Compound & Symmetry & Theory & Result \\
\hline
Fe4Te3Se & P1 & r²SCAN+rVV10 & Se-site Vzz -2.33 ×10²¹ V/m²; electric field gradient asymmetry η at the selenium nucleus 0.63 \\
CaCuP2O7 & P21/c & DFT (r2SCAN) & average QTAIM charge of Ca 1.70 e; average QTAIM charge of Cu 1.29 e; average QTAIM charge of P 3.88 e; average QTAIM charge of O -1.53 e \\
olivine-type Tm₂ZnS₄ & - & r²SCAN shifted to the HSE06 gap & n∞ 2.32; electronic dielectric constant 5.39; real refractive index (589 nm) 2.43; static electronic birefringence 0.012; 589 nm birefringence 0.015; Abbe number Vd 17 \\
cubic MnRu₂As & Fm3̄m & DFT (r2SCAN) & mean atomic volume 14 Å³ per atom \\